DFT results

Formula, Symmetry, Theory, Theoretical band gap [eV]
Ac3 Cd1 P3 Te1, R3m, r2SCANh, 1.1